Sr₂Zn₃InGe₄ (space group P4̄m2)
functional: GGA-PBEsol
formation energy: -0.36 eV per atom

Li2PtH6 (space group Fm-3m), Fe substituting for Pt, 1 in 8
functional: PBEsol+DMFT
largest lasting moment of a d shell in the paramagnet: 2.150 μB
largest instantaneous moment of a d shell: 2.377 μB

Sr₂TiO₃F₂ (space group P4/nmm), vanadium at the titanium position, doped with 12.5% vanadium
functional: r²SCAN
net spin moment of the cell: 1 μB
largest spin moment on one atom: 0.740 μB

Co₂Zn₂SnSi (space group Amm2)
functional: MS-B86bl
density of states within about 0.4 eV of the Fermi level: 0.569 states/eV per atom